DFT results

crystal; system; functional; remark; result
(V_O + 2F) defect near the interface of Al2O3 with the In0.5Ga0.5As(110) substrate; on the amorphous Al2O3 side, 0.3 Å from interface 1 between Al2O3 and the top (110) face of In0.5Ga0.5As; hybrid DFT (HSE06); "one site in one model; includes a wider rearrangement of the stack; not checked against measurements"; "binding energy (positive if bound) relative to 2 separate atoms of interstitial F 5.6 Å into the amorphous Al2O3 (Fermi level at the VBM of In0.5Ga0.5As) 0.34 eV; binding energy (positive if bound) relative to 2 separate atoms of interstitial F 5.6 Å into the amorphous Al2O3 (Fermi level at mid-gap of In0.5Ga0.5As) -0.18 eV; binding energy (positive if bound) relative to 2 separate atoms of interstitial F 5.6 Å into the amorphous Al2O3 (Fermi level at the CBM of In0.5Ga0.5As) -0.70 eV"
amorphous In-Ga oxide (In:Ga = 1:2); "O atom (bonded to 2 In and 1 Ga; 2.66 Å from the defect) at interstitial H (charge -1; as H on metal; nearest metals Ga at 1.6 Å, In at 1.9 Å, Ga at 2.9 Å, Ga at 3.3 Å and In at 3.6 Å)"; DFT (r2SCAN); "such values missed their lab check; a learned potential made the glass; usually not the lowest form at this charge"; "¹⁷O C_Q 3.55 MHz; asymmetry parameter η of the electric field gradient tensor 0.89"
4H-silicon carbide; Cl-Be pair (Cl_C–Be_Si), C_h–Si_k site pair, total magnetization 1 μ_B (q = 0) and 0 μ_B (q = -1); r2SCAN + one-dimensional multiphonon theory with HSE06 coupling; "depends on the cell's size; such values missed their lab check badly, and real capture can be far faster"; electron capture cross section by direct multiphonon emission at room temperature for the defect in charge state 0 6e-15 cm²
aqueous cleavage of the Si-N bond of SiF3-N(SiH3)2 (a cluster model of silicon nitride) by acetic acid; 3 extra explicit H2O, [etchant] = 1 M, associative alternative to the lowest pathway found; ωB97M-V/SMD//B3LYP-D4; "this method missed its lab check; rough, as a constrained structure stands in for a saddle; ωB97M-V's Si-N barriers are far below those from measured etch rates"; free energy of activation ΔG_act (25 °C, max. rise from reactants or any prior minimum) 47.1 kJ/mol